r²SCAN + spin-orbit coupling run on Ag2TeO3 [C2/m] finished: valence spin splitting = 0.00 meV, valence spin splitting coefficient α = 0.00 eV Å, conduction spin splitting = 0.00 meV, conduction spin splitting coefficient α = 0.00 eV Å
r²SCAN + spin-orbit coupling run on C11H12O3 [C2] finished: valence spin splitting = 0.00 meV, conduction spin splitting = 0.00 meV